Calculated properties

aminated (001)-oriented monoclinic HfO2 with surface densities of 3.8 nm⁻² for bridging NH2 and 3.8 nm⁻² for bridging OH, surface Hf atom (bonded to 5 O and N, and to O of the adsorbate; 1.3 Å below the adsorbate-free surface's top heavy atom) beside intact adsorbed RuO4, adsorbate coverage of 0.95 per nm²; HSE06 ΔSCF on r²SCAN+rVV10 geometries (remark: its lab check passed, but had no case like this; the surface is metastable, as it has a lower form; less sure for a transition metal in a compound); core-level Hf 4f7/2 binding-energy shift (relative to the substrate's own line) -0.15 eV